monoclinic Ta2Nb5 (space group C2/m, monoclinic), neutral Nb vacancy (next to 5 Nb and 3 Ta), simulation box of 28 atoms by HSE -> density of states within about 0.4 eV of the Fermi level 1.032 states/eV per atom
rhombohedral Ba4IrS6 (space group R-3c, rhombohedral) by GGA-PBEsol -> volume 25.9 Å³ per atom
monoclinic InAlTe3 (space group Cc, monoclinic) by r²SCAN -> volume 35.0 Å³ per atom
NbMo3W2CN5 (space group Pm) by r²SCAN -> formation energy -0.50 eV per atom
tetragonal CaNbPd6 (space group P4/mmm, tetragonal) by r²SCAN -> lattice constant a 4.002 Å, lattice constant c 8.052 Å
cubic lanthanum polonide (space group Fm-3m, cubic) by r²SCAN -> density of states within about 0.4 eV of the Fermi level 0.761 states/eV per atom
monoclinic Li3Ba2NbN4 (space group C2/c, monoclinic), neutral Nb vacancy, simulation box of 60 atoms by HSE (remark: doubtful: a label or description may not fit the structure that was computed) -> calculated widest gap near the Fermi level 1.303 eV, calculated gap between filled and empty levels 0.952 eV, net spin moment of the cell 5 μB, largest spin moment on one atom 0.936 μB
monoclinic pentamolybdenum trisilicide (space group C2/c, monoclinic) by r2SCAN+SOC -> density of states within about 0.4 eV of the Fermi level 0.609 states/eV per atom
Sc4Pd2CuIn (space group R-3m) by r²SCAN -> lattice constant a 4.735 Å, lattice constant c 23.16 Å
rhombohedral Hf4TeS3H4Br4 (space group R3m, rhombohedral) by LDA (remark: doubtful: it includes the strain energy of another functional's geometry) -> energy of mixing from HfSHBr and HfTeHBr in the R3m structure 4.063 meV/atom
inverse Heusler Fe2CoGe by MACE-MPA-0 (machine-learned potential) -> volume 11.8 Å³ per atom
monoclinic Sc4AsTe4 (space group C2/m, monoclinic) by PET-OMat-S (machine-learned potential) -> lowest optical phonon at the zone centre (negative if imaginary) 63.24 cm⁻¹